formula & symmetry & method & result \\
\hline
CsKGeSe3 & C2/m, No. 12 & r2SCAN+rVV10 shifted to the HSE06 gap & b-axis refractive index at 589 nm 2.13; refractive index at 589 nm in a direction 11° from the a axis 2.23; refractive index (589 nm, 48° from c) 2.27 \\
C14H19BrO4 & P2_1, No. 4 & r2SCAN+rVV10 shifted to the HSE06 gap & refractive index at 589 nm in a direction 43° from the a axis 1.62; refractive index (589 nm, 28° from c) 1.65; b-axis refractive index at 589 nm 1.68 \\